Simulation summary

Cs3LaBr6 (C2/c); r2SCAN+rVV10; ρ 4.11 g cm⁻³
Sr2Rh3PtSb4 (P-4m2); r2SCAN; ρ 8.64 g cm⁻³
SmGa6 (P4/nbm); r2SCAN; ρ 7.00 g cm⁻³
BaAg2Te2 (Pnma); r2SCAN+rVV10; ρ 6.81 g cm⁻³
BaNiPtIn2 (P4/nmm); r2SCAN; ρ 8.79 g cm⁻³
Y3C2 (R-3m); r2SCAN+rVV10; ρ 4.55 g cm⁻³
CaCuSn2 (P2_1/m); r2SCAN; ρ 5.92 g cm⁻³
Mg3Ge2 (P4_32_12); r2SCAN (remark: elastically unstable); ρ 3.69 g cm⁻³